DFT results

A15 Mo₃Pt (Pm3̄n), Si-for-Pt substitution, 1-in-8 replacement / DFT-HSE06 / substitution energy: -1.25 eV
B1 HfC, Au-for-Hf substitution, 1-in-16 replacement / PET-OMAD-S (machine-learned potential) / substitution energy: 6.77 eV
Ag₂CuAl₄ intermetallic (R3m), In-for-Al substitution (next to 3 Ag, 6 Al and 3 Cu), 1-in-16 replacement / DFT-PBEsol / substitution energy: 0.52 eV
BaIr₂Sn₂ intermetallic (Cmme), Rh-for-Ir substitution (4-fold site), 1-in-12 replacement / DFT-PBEsol / substitution energy: -0.54 eV
Hf₄S₄SeTe₃ (P3m1), P-for-S substitution (site 2 of 4), 1-in-12 replacement / DFT-r2SCAN (remark: doubtful: it includes the strain energy of another functional's geometry) / substitution energy: 2.47 eV
Ga4NPAs2 (Pmm2), Sb substituting for P, 1 in 4 / DFT-HSE06 / substitution energy: 0.84 eV
SrTiSi₂O₇ (Cmcm), Sb-for-Si substitution, 1-in-8 replacement / DFT-r2SCAN / substitution energy: 6.66 eV
NiAs-type AlP (P6₃/mmc), Ge-for-Al substitution, 1-in-36 replacement / optB88-vdW (remark: doubtful: it includes the strain energy of another functional's geometry) / substitution energy: 1.40 eV
InMoO4F (C2/m), As substituting for O (site 3 of 3), 1 in 16 / DFT-HSE06 / substitution energy: 4.93 eV
CdHgS₂ (cadmium mercury sulfide) (Pmc2₁), As-for-S substitution (site 2 of 2), 1-in-16 replacement / r2SCAN+SOC (remark: doubtful: it includes the strain energy of another functional's geometry) / substitution energy: 2.01 eV
In₃Al₃NP₅ (P3m1), Ga-for-Al substitution (site 1 of 3), 1-in-9 replacement / optB88-vdW (remark: doubtful: it includes the strain energy of another functional's geometry) / substitution energy: 0.71 eV
Y₈GeTe₃Se₃ (R3̄m), I-for-Te substitution, 1-in-6 replacement / r2SCAN+D3(BJ) (remark: doubtful: it includes the strain energy of another functional's geometry) / substitution energy: 1.08 eV